DFT results

At the r2SCAN meta-GGA level, ErAlGeO5 in Pbam, no. 55 shows a Wulff shape elongation of 1.09, a Wulff shape flatness of 1.09, a fractional area of the dominant set of symmetry-equivalent faces on the Wulff polyhedron of 31 %, an area-weighted mean surface energy from the Wulff construction of 1.54 J/m^2, a formation energy ΔEf for a 5 nm crystallite of -2.914 eV per atom and a sphericity (Wulff construction) of 0.947.
At the r2SCAN meta-GGA level, BaMn2Ru4O11 in C2/c, no. 15 shows a computed energy gap of 0.00 eV.